Computed values

With OFR2, we obtain for tantalum silicide (TaSi) (space group P2$_1$3) a calculated VBM–CBM gap of 0.00 eV.
With hybrid DFT (HSE06), we obtain for In$_4$Sn intermetallic (space group C2/m) ((001) biaxial strain, ε = +0.75%) a calculated VBM–CBM gap of 0.00 eV.
Calculations on Zr$_3$W$_2$ intermetallic (space group I4/mmm) (with the lattice vectors of Ta$_3$W$_2$) with revTPSS yield a calculated VBM–CBM gap of 0.00 eV.
With GLLB-SC, we obtain for HfZrS$_3$Se (space group Pm) (uniaxially strained by -2% along [001]) a calculated VBM–CBM gap of 1.57 eV.
Calculations on YCuAs (space group P63/mmc) with hybrid DFT (HSE06) yield a calculated VBM–CBM gap of 0.00 eV.
With GW (G₀W₀@HSE06), we obtain for InSb$_3$STe$_3$Se$_2$ (space group Cm) a calculated VBM–CBM gap of 0.94 eV.
Calculations on 3R-MoS$_2$ (sheared by +1.2% between the [1-100] and [0001] axes) with rVV10 yield a calculated VBM–CBM gap of 0.83 eV.
Calculations on cesium potassium cobalt selenide (Cs$_2$KCo$_3$Se$_6$) (space group C2/m) ((100) biaxial strain, ε = +1.2%) with evGW0@r2SCAN yield a calculated VBM–CBM gap of 1.70 eV.
With hybrid DFT (HSE06), we obtain for ruthenium nitride (RuN$_2$) (space group Pnnm) (uniaxially strained by +3% along [001]) a calculated VBM–CBM gap of 0.00 eV.
Calculations on Sb$_4$Se$_4$TeS (space group P2/m) ((001) biaxial strain, ε = -1%) with HISS yield a calculated VBM–CBM gap of 0.56 eV.
Calculations on MoSe2 (space group Pa-3) with DFT (PBEsol) yield a calculated VBM–CBM gap of 0.00 eV. When MoSe2 (2H, P63/mmc) is measured, the band gap is 1.1 eV (indirect).
With vdW-DF-cx, we obtain for Co$_4$Ni$_2$AlIn$_5$ intermetallic (space group I4/mmm) a calculated VBM–CBM gap of 0.00 eV.
Calculations on Fe$_3$MnCo$_2$ intermetallic (space group Cmmm) with PBEsol+DMFT yield a calculated VBM–CBM gap of 0.00 eV.
Calculations on Pb2CaSrTeSeS2 (space group Pm) with evGW0@r2SCAN yield a calculated VBM–CBM gap of 2.41 eV.
With optB88-vdW, we obtain for Ti2Pt2S3Se5 (space group Pm) (+2.25% uniaxial strain along [001], other dimensions held) a calculated VBM–CBM gap of 0.00 eV.
With rSCAN, we obtain for Ge3Si (space group Pmma) (+3% biaxial strain in the (010) plane, other dimensions held) (remark: doubtful: the gap is so narrow that the bands may be crossed or inverted) a calculated VBM–CBM gap of 0.04 eV.